RPBE run on P substituting for Al at the RuAl(110)/Ti-terminated TiN(111) coincidence interface, areal solute density 1/1.64 nm⁻², commensurate 13:21 surface cells, θ = 11.3°, ε(TiN) = 1.7%, -1.2% (remark: not checked against measurements; an idealized interface, with no sites tried inside the TiN) finished: minimum segregation energy over all sites, relative to a substitutional site in bulk RuAl (negative if bound) = -0.69 eV
r²SCAN run on Ag substituting for Ru at the Σ5 (310)[001] symmetric tilt grain boundary in RuAl with the CsCl structure, 1 solute atom per 0.84 nm² (remark: not checked against measurements) finished: minimum segregation energy over all sites, relative to a substitutional site in bulk RuAl (negative if bound) = -0.02 eV